Simulation summary

compound & system & method & remark & result \\
\hline
wurtzite InN & interstitial H atom (H$_{\mathrm{i}}$), Δμ$_{i}$ = 0 for all elements, relative to the elemental phases & HSE06 hybrid DFT & an unsure finite-size correction; not checked against measurements & formation energy with the Fermi level at midgap -0.55 eV; ground-state defect charge for E$_{F}$ − E$_{V}$ = E$_{g}$/2 1 e; formation energy at the VBM for charge state +1 -0.89 eV \\
amorphous oxide with a metal composition of In:Ga:Zn = 10:1:1 & O atom (bonded to 3 In at 2.09 to 2.21 Å), pristine structure from quench run 1 & r2SCAN meta-GGA & such values missed their lab check; a learned potential made the glass & C_Q(¹⁷O) 4.21 MHz; EFG asymmetry parameter η 0.47 \\
gas-phase ion-pair dissociation e⁻ + GaHF$_{2}$ → GaF$_{2}$⁺ + H⁻ + e⁻ & - & r2SCAN-D4//ωB97X-D3(BJ) & not checked against measurements & thermodynamic threshold (T = 0 K) 11.98 eV \\
freestanding (111)-oriented monoclinic ZrO$_{2}$ (P21/c) thin film with a thickness of 5 cation layers & H$_{2}$O coverage of 4 per 49 Å² on each side & r2SCAN on r2SCAN+rVV10 geometries & not checked against measurements & relative energy ΔE taking the bulk m-phase (P21/c) and isolated H$_{2}$O at 0 K as zero -59.6 meV per cation \\
non-crystalline Si$_{2}$N$_{2}$O with functional groups at areal densities of 1.7 nm⁻² (NH$_{2}$), 3.4 nm⁻² (OH) and 3.4 nm⁻² (NH) & etch step (*NH)2(*O)Si(OH) + HF(g) → (*NH)(*O)SiF(OH) + *NH2 (HF breaking the Si-N back bond, with a neighbouring group of the surface as the proton's relay), Si center, neighbors before reaction O (1.62 Å), O (1.66 Å), N (1.70 Å) and N (1.73 Å), scission of the 1.70 Å bond, 1.18 nm² cell & RPBE//r2SCAN+rVV10 & not checked against measurements; its edge-sharing tetrahedra may be unusually reactive; one patch of a glass that a learned potential made; one site of one small amorphous model; the surface is metastable, as it has a lower form & ΔE$_{rxn}$ from isolated reactants to product 0.92 eV \\
ZrCl4 adsorbed on bare C54-TiSi2(001) & coverage 0.64 per nm², intact & r2SCAN+rVV10 & partly dissociated, with a bond stretched by over 18%; the thin slab distorts; the surface is metastable, as it has a lower form & Q$_{Bader}$(adsorbate), net -1.16 e; ΔΦ 0.38 eV \\
amorphous SiO2 with 4.1 OH per nm², carrying the product of O-H* + Mo(NMe2)4 → O-Mo(NMe2)3* + HNMe2 & reaction Mo(NMe2)3* + H2 → MoH(NMe2)2* + HNMe2, 1.45 nm² cell & rev-vdW-DF2//r2SCAN+rVV10 & not checked against measurements; one patch of a glass that a learned potential made; the slab has a lower form & ΔE$_{r}$ for forming the adsorbed products from the non-interacting reactants 0.23 eV \\
adsorption system SiH$_{2}$OC(CH$_{3}$)(CHC(CH$_{3}$)(O)) on molybdenum (111) & - & rev-vdW-DF2 & some starts fell apart, so it may be short-lived & adsorbate net charge from Bader charge analysis -1.64 e; adsorbate-induced work function change, one adsorbate per 1.2 nm² -0.29 eV; ω$_{max}$ of the adsorbate (harmonic) 3030 1/cm \\
Ti-doped polar orthorhombic HfO$_{2}$ (Pca2₁) with Ti on 6.25% of cation sites & -1% biaxial strain relative to the polar phase's (111) plane, lowest-energy orientation for this phase, one Hf$_{30}$Ti$_{2}$O$_{64}$ SQS cell & HSE06 on r2SCAN+rVV10 geometries & not checked against measurements & energy referenced to the polar Pca21 film 0.0 meV per formula unit \\
clean (-111) surface of monoclinic HfO$_{2}$ & one impact of a neutral 5 eV Cl atom, incident along the normal, aimed at a point 0.1 Å from the highest Hf atom, on a line that passes 1.69 Å from O at the top and 0.10 Å from Hf 0.9 Å below the top, slab at 0 K & r2SCAN molecular dynamics & one trajectory, not a mean & max. Cl depth relative to the highest host atom (positive below, negative above) -0.94 Å; shortest distance reached between the projectile and any hafnium atom 1.86 Å; shortest distance reached between the projectile and any oxygen atom 2.01 Å; peak recoil kinetic energy of any single O atom in the slab 0.52 eV; peak recoil kinetic energy of any single Hf atom in the slab 2.12 eV \\
amorphous ternary oxide containing gallium and zinc in a mole ratio of 1 to 1 & O atom (bonded to 1 Ga and 3 Zn; 3.03 Å from the defect) at an O vacancy holding two H (charge 0; as two H on metals; the missing O was bonded to 2 Ga and 2 Zn; nearest metals Ga at 1.9 Å, Zn at 2.3 Å, Zn at 2.7 Å, Zn at 3.0 Å and Ga at 3.0 Å) & r2SCAN meta-GGA & such values missed their lab check; a learned potential made the glass & C_Q(¹⁷O) 1.95 MHz; EFG asymmetry parameter η 0.68 \\
two H sitting in one O vacancy of amorphous In-Ga oxide having In:Ga = 1:1 & 8 electron-trapping sites sampled, Fermi level at the CBM & HISS & a learned potential made the glass; not checked against measurements & fraction of sites where charge state 0 has the lowest formation energy 62 %; fraction of sites where charge state +2 has the lowest formation energy 38 % \\
amorphous oxide with a metal composition of In:Ga:Zn = 1:2:1 & O atom (bonded to 1 In and 2 Ga; 3.58 Å from the defect) at an O vacancy holding two H (charge +2; as one H on metal and a hydroxyl; the missing O was bonded to 1 Ga and 3 Zn; nearest metals Zn at 1.8 Å, Zn at 1.9 Å, Zn at 2.1 Å, Ga at 2.4 Å and In at 3.4 Å) & r2SCAN meta-GGA & such values missed their lab check; a learned potential made the glass & C_Q(¹⁷O) 5.46 MHz; EFG asymmetry parameter η 0.45 \\
Al(C$_{2}$H$_{5}$)Cl$_{2}$(a) → Al(C$_{2}$H$_{5}$)Cl(a) + Cl(a) on the Al-terminated (110) face of Al$_{3}$Ta & - & rev-vdW-DF2 & - & transition-state Al–Cl bond length for the bond being broken 5.32 Å; magnitude of the imaginary frequency at the transition state in the rigid-slab approximation 21 1/cm; q$_{Bader}$(ads) at the TS -1.11 e; ZPE(TS) − ZPE(reactant state) -0.01 eV \\
adsorbate-free Cu$_{2}$O(111) & ordered monolayer of the phosphonic acid C11H25O4P (R-PO(OH)2 → RPO3H* + H*, R = 11-hydroxyundecyl, H* on a surface anion), molecules packed at 4.84 per nm², 3 to a cell & rev-vdW-DF2 & this kind of calculation missed its lab check; such changes were mostly too negative; a non-stoichiometric surface may be more stable; not every molecule is bonded to the surface; protons moved, so the layer isn't quite the equation's product; includes a rearrangement of the surface & surface-dipole contribution to the work function change on coating (vacuum-level step, no band bending) -0.12 eV \\
low-density amorphous InGaZnO$_{4}$ (5.53 g/cm³) & Zn atom (bonded to 4 O; to 5 O without the defect; 2.25 Å from the defect) at an O vacancy (charge 0; the missing O was bonded to 1 Ga and 3 Zn; nearest metals Zn at 1.7 Å, Ga at 1.8 Å, Zn at 2.2 Å, Zn at 3.3 Å and Zn at 3.5 Å) & r2SCAN meta-GGA & such values missed their lab check; a learned potential made the glass & ⁶⁷Zn C_Q -32.9 MHz; EFG asymmetry parameter η 0.77 \\
Lu+Ta co-substituted HfO$_{2}$ with the tetragonal P42/nmc structure (cation-site fractions: 6.25% Lu, 6.25% Ta) & fully relaxed, single Hf$_{28}$Lu$_{2}$Ta$_{2}$O$_{64}$ SQS & r2SCAN+rVV10 & not checked against measurements; the tetragonal cell is distorted, and is tetragonal only on average & shortest lattice parameter of the pseudocubic cell 5.060 Å; pseudocubic lattice parameter b$_{pc}$, with a$_{pc}$ ≤ b$_{pc}$ ≤ c$_{pc}$ 5.065 Å; longest pseudocubic axis 5.183 Å \\
bare Cu(111) versus β-Si3N4(0001) with 6.0 OH and 6.0 NH per nm² & initial uptake of (cyclopentadienyl)tris(dimethylamido)hafnium with no inhibitor, precursor at 10 Pa & transition-state theory on optB88-vdW//r2SCAN+rVV10 (no better than guessing on published processes) & r2SCAN+rVV10 missed its lab check on sticking probabilities; first steps on ideal surfaces, not a film's selectivity; the slab has a lower form; this approach missed its lab check on selectivity; uptake on Cu(111) may be too high; uptake on hydroxylated Si3N4 may be too high & orders of magnitude in uptake-rate ratio, Cu(111) over hydroxylated Si$_{3}$N$_{4}$, at 150 °C -0.1; orders of magnitude in uptake-rate ratio, Cu(111) over hydroxylated Si$_{3}$N$_{4}$, at 250 °C -0.8; orders of magnitude in uptake-rate ratio, Cu(111) over hydroxylated Si$_{3}$N$_{4}$, at 350 °C -1.6 \\
bare W(110) slab & reaction Mo(MeCp)(CO)2(NO) → Mo(MeCp)(CO)(NO)* + CO* (Mo(MeCp)(CO)2(NO) = dicarbonyl(methylcyclopentadienyl)(nitrosyl)molybdenum) at a full inhibitor layer of acetic acid (bound by AcOH → C2H3O2* + ½ H2; 7.4 per nm²), less one molecule per cell,, in-plane cell area 1.48 nm² & optB88-vdW//r2SCAN+rVV10 & not checked against measurements; other bonds change too; the inhibitors move aside, over an unknown barrier & ΔE$_{r}$ for forming the adsorbed products from the non-interacting reactants -0.08 eV \\
isolated neutral Ni–Sr atom pair & energetically most favorable electronic state identified & scalar-relativistic r2SCAN & - & HOMO energy at 2 Å -3.53 eV \\
Heusler LiIrGa$_{2}$ & (001) single crystal, transport along [110], fully diffuse surface scattering (p = 0) & r2SCAN + a Boltzmann size-effect model & not checked against measurements; its bulk resistivity comes from a calculation that missed its lab check & resistivity of a 5 nm wide square wire at 295 K 33.7 μΩ·cm; resistivity of a 10 nm wide square wire at 295 K 25.3 μΩ·cm; resistivity of a 20 nm wide square wire at 295 K 21.2 μΩ·cm \\
gas-phase dissociative electron attachment e⁻ + InMe(NEtMe) → In(NEtMe) + CH3⁻ & - & B2GP-PLYP-D3(BJ)//ωB97X-D3(BJ) & not checked against measurements & thermodynamic threshold (T = 0 K) 0.72 eV \\
gaseous (benzene)(1,3-cyclohexadiene)ruthenium (Ru(C6H6)(chd)) & C atom (bonded to H, 2 C and Ru; C-C 1.41 to 1.42 Å, C-Ru 2.24 Å; one of 6 alike), free gas-phase molecule & RPBE ΔSCF on r2SCAN+rVV10 geometries & its lab check passed, but lacked some of these elements & C 1s binding energy (referenced to the vacuum level, calibrated to one measured line) 290.18 eV; E$_{B}$(C 1s) − E$_{B}$(C 1s of C bonded to 4 H in gas-phase CH$_{4}$) -0.66 eV \\
CH$_{3}$N(CH$_{3}$)CHCH$_{2}$ on the Ni/Si-terminated NiSi(010) surface (b < a < c setting) & - & r2SCAN+rVV10//rev-vdW-DF2 & the same calculation in rev-vdW-DF2 missed its lab check & binding energy to the surface (negative if bound) -2.47 eV; E$_{form}$ (ref. CH$_{4}$(g), NH$_{3}$(g), H$_{2}$(g)) 2.51 eV \\